crystal & symmetry & functional & result \\
\hline
Pnma MgB4(001) on Fdd2 PdF4(010) & - & r2SCAN+rVV10 with HSE06 band edges & valence band lineup (MgB4 measured from PdF4) 2.76 eV; conduction band lineup (MgB4 measured from PdF4) 0.476 eV \\
spinel Mg2GeO4(111)/hexagonal ZnO(11-20) interface & - & r2SCAN+rVV10 & work of separation per unit area 1.95 J/m^2; minimum distance across the interface d_min 1.89 Å; interface dipole Δ 1.70 eV \\
orthorhombic GeSe(100)/cubic PbTe(100) interface & - & r2SCAN+rVV10 & work of separation per unit area 0.442 J/m^2; minimum distance across the interface d_min 3.26 Å; interface dipole Δ 0.311 eV \\
(100) MnCo2Ga8 surface & Cmmm, #65 & DFT (r2SCAN) & work function Φ 3.9 eV \\